Simulation summary

rev-vdW-DF2 gives Hf₂PtS₂Te₄ in Cm, no. 8 a V/N of 26.6 Å3/atom.